Simulation summary

Q: What does SevenNet-l3i5 (machine-learned potential) give for AgPO3 (space group R3m) (remark: doubtful: the cell is unstable against strain in DFT)?
A: The C11 is 10.76 GPa, the C12 is 70.07 GPa, the C13 is 9.99 GPa, the C33 is 31.19 GPa and the C44 is -37.78 GPa.